{"compound": "Cr2Ni9Sn", "space_group": "P4/mmm, tetragonal", "method": "r2SCAN + spin-orbit coupling", "magnetocrystalline anisotropy constant [MJ/m³]": -0.38, "MCA energy [meV per magnetic atom]": -0.16}